Calculated properties

- c-In₂O₃, substitutional Ti impurity at the In site neighboring a missing In atom, charge -1, spin 1/2, on the In site with 6 O at a mean 2.18 Å and the In site with 6 O at a mean 2.19 Å, about C1 symmetry, nucleus: In with 6 O at 2.16 to 2.20 Å, 2.2 Å from the atom with the most spin: DD-PBE0 on HSE06 geometries (remark: this charge is never the stable one) quadrupole coupling eQVzz/h of ¹¹⁵In 169 MHz, net spin on the atom (in its Voronoi cell) -0.006 electrons
- InGaZnO₄ (#10), interstitial N atom, Ga and Zn ordered in rows, charge +1, spin 1, about Cs symmetry, nucleus: In with 5 O at 2.09 to 2.26 Å and 1 N at 2.26 Å, 2.26 Å from the atom with the most spin, mean of 2 alike: r²SCAN on HSE06 geometries (remark: this charge is never the stable one) quadrupole coupling eQVzz/h of ¹¹⁵In 171 MHz, net spin on the atom (in its Voronoi cell) 0.028 electrons